r2SCAN+U run on Cr2MnO6Ti (#146) finished: magnetization = 0.11 T
r2SCAN+rVV10 run on As3Ca7N2 (#65) finished: ε2^inter(3 eV) = 5.4, ε2^inter(5 eV) = 10
r2SCAN run on Fe5Mn (#8) finished: magnetization = 2.73 T, P(EF) = -58 %
r2SCAN run on PtGaSi (P4/nmm) finished: ε1 at 633 nm = -7.2, ε2 at 633 nm = 8.9
r2SCAN run on Al3Zn13 (#38) finished: N(EF) = 0.27 per eV per atom
r2SCAN+U run on Ba2YFe3O8 (P4/mmm) finished: rate of change of the band gap with pressure = -40.4 meV/GPa, calculated volumetric deformation potential of the energy gap = 5.63 eV, calculated logarithmic volume derivative of the minimum direct bandgap = 4.45 eV, volume dependence of the magnetic moment, ∂ln m/∂ln V = 0.12, bulk modulus B = 139 GPa
r2SCAN+rVV10 run on HfS4Sn (#12) finished: electron effective mass along [001] = 0.24 m₀, b-axis electron effective mass = 0.45 m₀, electron effective mass perpendicular to the bc plane = 2.8 m₀
r2SCAN run on LaNi3Zn9 (C2/m) finished: Zn 3d electron count per atom (filled states) = 10, Zn 3d-band center vs. EF (occupied states) = -7.49 eV
r2SCAN+rVV10 run on AlCa3Na3Sb4 (#186) finished: Ca NQCC (absolute value) = 0.760 MHz, max. NQR freq. (Ca) = 0.150 MHz, aluminum electric field gradient (Vzz) = 0.99 ×10²¹ V/m², EFG asymmetry (Al) = 0.00, Al NQCC (absolute value) = 3.51 MHz, max. NQR freq. (Al) = 1.05 MHz
r2SCAN run on CuFO3Ta (#2) finished: ΔHf = -2.40 eV atom⁻¹
r2SCAN run on Ni2P2U (#139) finished: ε2^inter(0.5 eV) = 65, ε2^inter(0.75 eV) = 46, ε2^inter(1 eV) = 42, ε2^inter(1.25 eV) = 33, ε2^inter(1.5 eV) = 26, ε2^inter(2 eV) = 19
r2SCAN+rVV10 run on Br8NaPu2Rb (#10) finished: b-axis electron effective mass = 48 m₀
r2SCAN+U run on Ga2V3O8 (C2/c) finished: mean atoms-in-molecules (AIM) basin volume for Ga = 8.7 Å³, mean atoms-in-molecules (AIM) basin volume for V = 7.5 Å³, mean atoms-in-molecules (AIM) basin volume for O = 12.5 Å³
r2SCAN run on Au8In2Y (#12) finished: absorption cross section per particle volume (C_abs/V) for a small sphere immersed in water, 400 to 700 nm = 19 μm²/μm³, absorption cross section per particle volume (C_abs/V) for a small sphere immersed in water, 700 to 1350 nm = 4.1 μm²/μm³
r2SCAN+rVV10 run on Cs2LiLuCl6 (Fm-3m) finished: max. NQR freq. (Cl) = 5.09 MHz
r2SCAN+U run on Cu3F12NiRb2 (#166) finished: total magnetic moment per atom = 0.02 μB/atom